Computed values

Ti9GeS16 (C2/m); r2SCAN; volume per atom: 19.2 Å3/atom
Cs2MgGeTe2Se2 (Cc, no. 9); HSE06+D3; volume per atom: 35.4 Å3/atom
CeThO4 (Cmmm, no. 65); HSE06; volume per atom: 16.3 Å3/atom
LaMg2TaN4 (I-42m, no. 121); r2SCAN; volume per atom: 14.0 Å3/atom
Sr2CuSi (R3m, no. 160); r2SCAN+rVV10; volume per atom: 31.3 Å3/atom
MgZrCo4 (F-43m, no. 216); r2SCAN; volume per atom: 13.5 Å3/atom
Ca2DyNbO6 (Pc, no. 7); r2SCAN; volume per atom: 13.0 Å3/atom
Sr3AlP3 (P63/m, no. 176); r2SCAN; volume per atom: 30.1 Å3/atom
CsAg2VSeS3 (Pna21, no. 33); r2SCAN+rVV10; volume per atom: 26.9 Å3/atom
In(NO3)(OH)F (C2/m); HSE06+D3; volume per atom: 13.7 Å3/atom
TcFe2Pd5 (I4/mmm); r2SCAN; volume per atom: 14.3 Å3/atom
TiRuCl6 (Fdd2, no. 43); r2SCAN+U; volume per atom: 22.0 Å3/atom
Lu3Ru2Ge3 (Cmcm, no. 63); r2SCAN; volume per atom: 18.9 Å3/atom
LiNbO3-type ZnTiO3 (R3c); r2SCAN+U; volume per atom: 10.3 Å3/atom
ScSnS2Br (Pnma, no. 62); r2SCAN+rVV10; volume per atom: 24.6 Å3/atom
Sn7GeW8O33 (P1); r2SCAN+U; volume per atom: 13.6 Å3/atom
Ca4MgS5 (R-3m, no. 166); HSE06; volume per atom: 21.9 Å3/atom
BaLaNiPaO6 (Pc, no. 7); r2SCAN+U; volume per atom: 14.6 Å3/atom
Mg10Zn11Al2Si21P44 (C2, no. 5); LAK; volume per atom: 20.3 Å3/atom
Mn8Fe3H22 (P-43m, no. 215); r2SCAN; volume per atom: 7.2 Å3/atom
Mg2Si5C5O4 (P3m1, no. 156); r2SCAN+rVV10; volume per atom: 9.8 Å3/atom
Ni3Al2Si (P-3m1); r2SCAN; volume per atom: 11.3 Å3/atom
ThIrGe (P63/mmc, no. 194); r2SCAN; volume per atom: 21.3 Å3/atom
CoNi3 (Cmmm, no. 65); r2SCAN; volume per atom: 10.6 Å3/atom
Sc2ZrTi2N5 (R-3m, no. 166); r2SCAN; volume per atom: 10.7 Å3/atom
BaSiAs2 (I-42d, no. 122); HSE06; volume per atom: 27.1 Å3/atom
Ta4Bi (P4/nmm); r2SCAN; volume per atom: 20.9 Å3/atom
NaLi2Sc4W5Co2 (P4/mmm); r2SCAN; volume per atom: 18.9 Å3/atom
Mg2C3 (Pnnm); r2SCAN; volume per atom: 12.5 Å3/atom
LiPbCu15Zn7Sn8S32 (P1, no. 1); r2SCANh; volume per atom: 20.3 Å3/atom
Ca6La5AuGa18O6S36 (P1, no. 1); HSE06; volume per atom: 22.2 Å3/atom
Tl3Ga3SiSe8 (P-42c, no. 112); r2SCAN+rVV10; volume per atom: 26.9 Å3/atom